Task: estimate the r²SCAN+SOC result for the (11-20) surface plane of NNbTa (P3m1) (7.7 Å thick film).
Answer: near-Fermi-level density of states (DOS, window half-width ≈ 0.2 eV) 0.544 states/eV per atom

Q: What does HSE06@PBE give for a 2D slab of ordered WTe1.5S0.5 (Cm) (1L nanosheet)?
A: The VBM depth below vacuum is 4.84 eV.

Task: estimate the GGA-PBEsol result for Ag3Ti (Pm-3m).
Answer: cell length a 4.080 Å

Q: What does r²SCAN give for In4Sb3N (P-43m)?
A: The mean atomic volume is 29.2 Å3/atom.